Calculated properties

rVV10 run on CuV2F12 (space group P-1), sheet, 1 layer finished: maximum site-projected spin moment = 0.729 μB
DFT-r2SCAN run on Ca-La-Al compound Ca2LaAl9 (space group No. 166), Sr replacing La, 1 in 4 finished: lattice parameter along the a axis = 5.669 Å, c = 26.61 Å, ⟨dNN⟩ (dopant site, 20-fold coordination) = 3.526 Å, lattice volume change on a per-atom basis = 0.398 %